Calculated properties

With transition-state theory on optB88-vdW//r2SCAN+rVV10 (no better than guessing on published processes), we obtain for the initial uptake of dichlorobis(cyclopentadienyl)hafnium with no inhibitor on a-WO3 (4.1 OH/nm², model of W native oxide) vs. a-SiO2 (4.1 OH/nm²) (10 Pa precursor partial pressure) (remark: r2SCAN+rVV10 missed its lab check on sticking probabilities; first steps on ideal surfaces, not a film's selectivity; one patch of a glass that a learned potential made; the reference surface relaxed to a lower form; the slab has a lower form; this approach missed its lab check on selectivity; uptake on SiO2 may be too low; uptake on oxidised W may be too low) a log₁₀ of the uptake selectivity ratio, oxidized W over SiO2, at 250 °C of 1.3.